Calculated properties

At the DFT-r2SCAN level, BaSnSb2S6 (R-3, No. 148) shows a cell volume per atom of 27.2 Å^3/atom.
At the r2SCAN+rVV10 level, BiAl3Te3 (Cm, No. 8) shows a net magnetization of 0.00 μB/atom.
At the DFT-r2SCAN level, ZrFe3Co8Al4 (I4/mmm, No. 139) shows a largest local moment of 3.00 μB, a saturation magnetization of 0.98 T, an absolute spin polarisation at the Fermi level of 96 % and an energy of the lowest non-ferromagnetic order relative to the ferromagnetic state of 121 meV per magnetic atom.
According to DFT-r2SCAN, Co2Mn2Si3PN8 (P-4, No. 81) has a cell volume per atom of 10.2 Å^3/atom.
At the DFT-r2SCAN level, Ba2Sr5Ta4V2O21 (R32, No. 155) shows a K0 of 147 GPa.
According to DFT-r2SCAN, VO (P6_3/mmc, No. 194) (remark: not an altermagnet) has a current spin polarization along the optimal direction of 0.00 %, a largest altermagnetic band splitting of 0.00 eV and an average altermagnetic spin splitting of 0.000 eV.
At the r2SCANh level, NbO2 (P-1, No. 2) shows a net magnetization of 0.00 μB/atom.
According to DFT-r2SCAN, Cs5Ca10Br2Cl2F21 (C2, No. 5) has a modulus of rigidity of 25 GPa and a Young's modulus (Y) of 64 GPa.
At the HSE06+D3 level, FeHfZrS5 (P2_1/c, No. 14) shows an E_form of -1.47 eV atom⁻¹.
At the r2SCAN+DMFT at 600 K level, Al3MoO6 (Pna2_1, No. 33) (double counting: following, bands: r2scan, kelvin: 600) shows a magnetic-ion share of the DMFT DOS at the gap edge where that share is smaller (0 if gapless or if a wide band sets the gap) of 89 %.
According to DFT-r2SCAN, Ir2Au3 (P4/nmm, No. 129) has a calculated band-gap energy of 0.00 eV.
According to r2SCAN+U, CdMn3O4 (P-43m) has a K0 of 115 GPa.